Computed values

Q: What does PET-OMat-S (machine-learned potential) give for monoclinic SrLaFeSnO<sub>6</sub> in Pc, no. 7 (remark: not the ground state)?
A: The lowest ω<sub>opt</sub>(Γ) (< 0 if imaginary) is 85.00 cm^-1.

Q: What does EAM (force field) give for TiW5Al2 in P-4m2?
A: The lowest ω<sub>opt</sub>(Γ) (< 0 if imaginary) is 110.2 cm^-1.

Q: What does MACE-MPA-0 (machine-learned potential) give for CeBiO2Te in P21/m?
A: The lowest ω<sub>opt</sub>(Γ) (< 0 if imaginary) is 50.26 cm^-1.

Q: What does hybrid DFT (HSE06) give for hexagonal RhGa<sub>2</sub>Al<sub>6</sub> in P-62m, no. 189?
A: The lowest ω<sub>opt</sub>(Γ) (< 0 if imaginary) is 91.40 cm^-1.

Q: What does DFT-LDA give for cubic CuAg<sub>3</sub> in Pm-3m, no. 221?
A: The lowest ω<sub>opt</sub>(Γ) (< 0 if imaginary) is 119.3 cm^-1.

Q: What does SevenNet-l3i5 (machine-learned potential) give for trigonal MgNb<sub>2</sub>O<sub>6</sub> in P-31m, no. 162?
A: The lowest ω<sub>opt</sub>(Γ) (< 0 if imaginary) is -105.7 cm^-1.

Q: What does DFT (r2SCAN) give for cubic NbIrCoCu in F-43m, no. 216?
A: The lowest ω<sub>opt</sub>(Γ) (< 0 if imaginary) is 178.4 cm^-1.

Q: What does hybrid DFT (HSE06) give for cubic Ti<sub>7</sub>InN<sub>2</sub> in Fm-3m, no. 225?
A: The lowest ω<sub>opt</sub>(Γ) (< 0 if imaginary) is 113.3 cm^-1.

Task: estimate the DFT (PBEsol) result for monoclinic Sr<sub>2</sub>BiNbO<sub>6</sub> in C2/m, no. 12.
Answer: lowest ω<sub>opt</sub>(Γ) (< 0 if imaginary) -49.00 cm^-1

Q: What does DFT-LDA give for δ-TiH2 in Fm-3m (+2% uniaxial strain along [110])?
A: The lowest ω<sub>opt</sub>(Γ) (< 0 if imaginary) is 1158 cm^-1.

Q: What does SevenNet-0+D3(BJ) (machine-learned potential) give for LiScSn2O6 in R3?
A: The lowest ω<sub>opt</sub>(Γ) (< 0 if imaginary) is 161.2 cm^-1.

Task: estimate the DFT (PBEsol) result for tetragonal BaSiN<sub>2</sub> in I-42d, no. 122.
Answer: lowest ω<sub>opt</sub>(Γ) (< 0 if imaginary) 83.02 cm^-1, ⟨ε<sub>∞</sub>⟩ 6.184, directionally averaged long-wavelength refractive index 2.487 and optical birefringence (extraordinary minus ordinary) -0.113

Q: What does PET-OMAD-S (machine-learned potential) give for orthorhombic Ru<sub>3</sub>Pd<sub>3</sub>Al<sub>5</sub>Sn in Cmm2, no. 35?
A: The lowest ω<sub>opt</sub>(Γ) (< 0 if imaginary) is 66.91 cm^-1.

Task: estimate the hybrid DFT (HSE06) result for Eu2H3F in P-3m1.
Answer: lowest ω<sub>opt</sub>(Γ) (< 0 if imaginary) 76.56 cm^-1

Q: What does MACE-MPA-0 (machine-learned potential) give for monoclinic IrPd<sub>3</sub>Ni in Cm, no. 8?
A: The lowest ω<sub>opt</sub>(Γ) (< 0 if imaginary) is 103.2 cm^-1.

Task: estimate the PET-OMat-S (machine-learned potential) result for tetragonal Sc<sub>4</sub>Si<sub>2</sub>N in I4/mmm, no. 139.
Answer: lowest ω<sub>opt</sub>(Γ) (< 0 if imaginary) 134.5 cm^-1

Task: estimate the hybrid DFT (HSE06) result for tetragonal TaV<sub>5</sub>C<sub>4</sub> in P4/m, no. 83.
Answer: lowest ω<sub>opt</sub>(Γ) (< 0 if imaginary) 147.7 cm^-1

Q: What does DFT (PBEsol) give for BaCa4Bi2O2 in Pmm2?
A: The lowest ω<sub>opt</sub>(Γ) (< 0 if imaginary) is 46.04 cm^-1.

Task: estimate the MACE-MPA-0 (machine-learned potential) result for orthorhombic Fe<sub>4</sub>Pt<sub>3</sub>Pd in Pmmm, no. 47.
Answer: lowest ω<sub>opt</sub>(Γ) (< 0 if imaginary) 78.82 cm^-1

Task: estimate the PET-MAD-S 1.6 (machine-learned potential) result for MgZnSSe in R3m.
Answer: lowest ω<sub>opt</sub>(Γ) (< 0 if imaginary) 75.34 cm^-1

Q: What does PET-OMat-S (machine-learned potential) give for Sc4SnC2Se in P-6m2?
A: The lowest ω<sub>opt</sub>(Γ) (< 0 if imaginary) is 61.95 cm^-1.

Q: What does DFT (PBEsol) give for tetragonal In<sub>2</sub>ScPd<sub>3</sub> in P4/mmm, no. 123?
A: The lowest ω<sub>opt</sub>(Γ) (< 0 if imaginary) is 70.19 cm^-1.

Task: estimate the PET-OMat-S (machine-learned potential) result for tetragonal TaNbCr<sub>4</sub>Mo<sub>2</sub> in P-4m2, no. 115.
Answer: lowest ω<sub>opt</sub>(Γ) (< 0 if imaginary) 122.9 cm^-1

Q: What does hybrid DFT (HSE06) give for cubic PtCuGaMg in F-43m, no. 216?
A: The lowest ω<sub>opt</sub>(Γ) (< 0 if imaginary) is 92.62 cm^-1.

Q: What does PET-OMat-S (machine-learned potential) give for orthorhombic Zr<sub>2</sub>VRh<sub>3</sub> in Immm, no. 71?
A: The lowest ω<sub>opt</sub>(Γ) (< 0 if imaginary) is 50.66 cm^-1.

Task: estimate the DFT (PBEsol) result for Cs3Cl2Br in P-6m2 (+0.8% uniaxial strain along [0001]).
Answer: lowest ω<sub>opt</sub>(Γ) (< 0 if imaginary) 34.48 cm^-1, ⟨ε<sub>∞</sub>⟩ 2.581, directionally averaged long-wavelength refractive index 1.607 and optical birefringence (extraordinary minus ordinary) 0.038

Task: estimate the BEEF-vdW result for cubic Rb<sub>2</sub>TaBr<sub>6</sub> in Fm-3m, no. 225.
Answer: lowest ω<sub>opt</sub>(Γ) (< 0 if imaginary) 20.42 cm^-1

Q: What does DFT (PBEsol) give for Ti5Ir6Cu in Immm?
A: The lowest ω<sub>opt</sub>(Γ) (< 0 if imaginary) is 58.41 cm^-1.

Q: What does DFT-LDA give for monoclinic NaH<sub>2</sub>I in P2<sub>1</sub>/m, no. 11?
A: The lowest ω<sub>opt</sub>(Γ) (< 0 if imaginary) is -176.9 cm^-1.

Task: estimate the MACE-MPA-0 (machine-learned potential) result for tetragonal NiSn<sub>2</sub> in I4/mcm, no. 140.
Answer: lowest ω<sub>opt</sub>(Γ) (< 0 if imaginary) 90.53 cm^-1

Q: What does GFN1-xTB (tight binding) give for Ge3Sn8C in P3m1 (remark: doubtful: it relaxed to a cell whose proportions differ from the given one's by over 8%)?
A: The lowest ω<sub>opt</sub>(Γ) (< 0 if imaginary) is 12.76 cm^-1.

Q: What does DFT (r2SCAN) give for Ru (+1.6% biaxial strain in the (0001) plane, other dimensions held)?
A: The lowest ω<sub>opt</sub>(Γ) (< 0 if imaginary) is 193.1 cm^-1.